{"compound": "Ni12Zn3Ge", "space_group": "Im-3m, no. 229", "method": "MACE-MPA-0 (machine-learned potential)", "polycrystalline transverse sound velocity [km s⁻¹]": 2.741, "θ_D from elastic constants [K]": 405.7}
{"compound": "InAl2As2Sb", "space_group": "I-4m2, no. 119", "method": "PBEsol", "polycrystalline transverse sound velocity [km s⁻¹]": 2.611, "θ_D from elastic constants [K]": 290.1}
{"compound": "CoNiB2", "space_group": "Pmc21", "method": "r2SCAN", "polycrystalline transverse sound velocity [km s⁻¹]": 4.296, "θ_D from elastic constants [K]": 722.0}
{"compound": "Zn2Sn2BiAsSb2", "space_group": "P1, no. 1", "method": "PET-OMAD-S (machine-learned potential)", "polycrystalline transverse sound velocity [km s⁻¹]": 1.787, "θ_D from elastic constants [K]": 191.6}